First-principles data

1. InSiO<sub>3</sub> (space group P-31m, #162), (11-20) slab, 7.1 Å film: DFT-r2SCAN specific surface energy 1.04 J/m2
2. Pd2AgZn6 (space group P-62m), (10-10) surface, 19.2 Å film: vdW-DF-C09 (remark: doubtful: it includes the strain energy of another functional's geometry) specific surface energy 1.83 J/m2
3. CaLa<sub>2</sub>Ni<sub>4</sub>Ga<sub>2</sub> (space group C2/m, #12), (010) slab, 4.1 Å film: DFT-HSE06 (remark: doubtful: it includes the strain energy of another functional's geometry) specific surface energy 1.09 J/m2
4. beryllium diphosphide (BeP<sub>2</sub>) (space group C2/c, #15), (001) slab, 11.2 Å film: PET-OMAD-S (machine-learned potential) specific surface energy 1.47 J/m2
5. YTaO4 (space group Pmn21), (110) surface, 9.7 Å film: SevenNet-l3i5 (machine-learned potential) (remark: doubtful: the cells may differ in a second way, such as a distortion that only some of them made, so their differences needn't come from the stated change) specific surface energy 0.69 J/m2
6. RuPdP (space group F-43m, #216), (110) slab, 9.8 Å film: DFT-PBEsol specific surface energy 1.83 J/m2
7. CsBeF3 (space group P212121), (001) surface, 12.9 Å film: DFT-r2SCAN (remark: doubtful: it includes the strain energy of another functional's geometry) specific surface energy 0.11 J/m2
8. IrAg<sub>2</sub>Zn<sub>8</sub> (space group Immm, #71), (001) slab, 11.3 Å film: DFT-r2SCAN specific surface energy 1.02 J/m2
9. CrIr3 (space group Pmmn), (001) surface, 9.3 Å film: TM (remark: doubtful: it includes the strain energy of another functional's geometry) specific surface energy 3.52 J/m2
10. Mg<sub>4</sub>NiCu<sub>2</sub> (space group R-3m, #166), (0001) slab, 21.0 Å film: HISS (remark: doubtful: it includes the strain energy of another functional's geometry) specific surface energy 0.81 J/m2
11. AuCu3-type YbIn<sub>3</sub>, (111) slab, 10.5 Å film: DFT-PBEsol specific surface energy 0.84 J/m2
12. Ni<sub>2</sub>CuAl<sub>2</sub> (space group P3m1, #156), (11-20) slab, 7.9 Å film: DFT-r2SCAN specific surface energy 1.73 J/m2
13. Pd<sub>6</sub>ZnSi (space group I4/mmm, #139), (100) slab, 6.1 Å film: DFT-PBEsol specific surface energy 1.60 J/m2
14. Y<sub>2</sub>PtTe (space group R3m, #160), (11-20) slab, 6.2 Å film: DFT-PBEsol specific surface energy 1.11 J/m2
15. Ti<sub>2</sub>CuAl (space group P2<sub>1</sub>/m, #11), (001) slab, 22.5 Å film: DFT-r2SCAN specific surface energy 2.55 J/m2
16. ZrTaAlC (space group P6<sub>3</sub>mc, #186), (10-10) slab, 10.9 Å film: DFT-PBEsol specific surface energy 2.84 J/m2